Y2FeGe4 (Amm2)
functional: r²SCAN
average Y Bader charge: 1.67 e
average Fe Bader charge: -0.19 e
average Ge Bader charge: -0.79 e

Rb2Nd2PaS6 (C2/m)
functional: r2SCAN+rVV10
average volume per atom: 31.2 A^3/atom

ZrFePt2 (I4/mmm)
functional: r²SCAN
local magnetic moment on Zr: -0.22 μB
local magnetic moment on Fe: 2.99 μB
local magnetic moment on Pt: 0.13 μB

Ag2SnF6 (P2_1/c)
functional: r²SCAN
energy above the ground-state hull: 23 meV/atom
cohesion energy: 3.63 eV atom⁻¹
volumetric mass density: 5.00 g/cm³
formation energy per atom including spin-orbit coupling: -2.039 eV atom⁻¹